GGA-PBE predicts that the point defect V_N^0 in niobium(III) nitride (NbN) (space group Amm2) (32-atom simulation cell, -0.75% equibiaxial strain parallel to (11-20)) has a mean outward shift of the defect site's first shell of neighbours of 0.010 Å and a largest shift of a host atom of 0.016 Å.
GGA-PBE predicts that the point defect V_F^0 (next to 1 Mg and 2 Ni) in MgNiF4 (space group Cmmm) (periodic cell with 24 atoms) has a mean outward shift of the defect site's first shell of neighbours of 0.029 Å and a largest shift of a host atom of 0.194 Å.
rev-vdW-DF2 gives the point defect V_Hf^0 (next to 6 S) in Hf2ZrS3Se3 (space group P3m1) (periodic cell with 36 atoms) a mean outward shift of the defect site's first shell of neighbours of 0.009 Å and a largest shift of a host atom of 0.096 Å.
r²SCAN+rVV10 predicts that a neutral Se vacancy (site 1 of 4) in NbW3Se8 (space group Pmm2) (24-atom cell) has a mean outward shift of the defect site's first shell of neighbours of -0.067 Å and a largest shift of a host atom of 0.088 Å.
r²SCAN+D3(BJ) gives a neutral Ta vacancy (site 1 of 2) in 4Hb-TaSe2 (space group P63/mmc) (36-atom cell) a mean outward shift of the defect site's first shell of neighbours of -0.083 Å and a largest shift of a host atom of 0.098 Å.
r²SCAN gives the point defect V_S^0 (next to 1 Mg and 3 Zn) in MgCd2ZnS4 (space group P3m1) (periodic cell with 32 atoms) a mean outward shift of the defect site's first shell of neighbours of -0.040 Å and a largest shift of a host atom of 0.769 Å.
GGA-PBEsol gives a neutral S vacancy (site 1 of 4) in Zn6S4SeTe (space group P3m1) (36-atom cell) a mean outward shift of the defect site's first shell of neighbours of -0.268 Å and a largest shift of a host atom of 0.548 Å.
GGA-PBEsol predicts that the point defect V_O^0 (site 4 of 8) in silicon(IV) oxide (SiO2) (space group P1) (periodic cell with 24 atoms) has a mean outward shift of the defect site's first shell of neighbours of -0.211 Å and a largest shift of a host atom of 0.402 Å.
GGA-PBE gives the point defect V_In^0 (site 2 of 2) in In2Ga5As7 (space group P1) (periodic cell with 28 atoms) a mean outward shift of the defect site's first shell of neighbours of -0.335 Å and a largest shift of a host atom of 0.401 Å.
GGA-PBE gives a neutral Fe-on-Ni antisite in Fe6PtNi (space group Fm-3m) (32-atom cell) a mean outward shift of the defect site's first shell of neighbours of 0.020 Å and a largest shift of a host atom of 0.020 Å.
GGA-PBE gives the point defect Hf_Ti^0 (site 2 of 2) in HfZrTi2Se8 (space group Pm) (periodic cell with 24 atoms) a mean outward shift of the defect site's first shell of neighbours of 0.067 Å and a largest shift of a host atom of 0.101 Å.
GGA-PBE predicts that a neutral Si vacancy (site 3 of 5) in W3GeSi5 (space group Cm) (27-atom cell) has a mean outward shift of the defect site's first shell of neighbours of -0.028 Å and a largest shift of a host atom of 0.143 Å.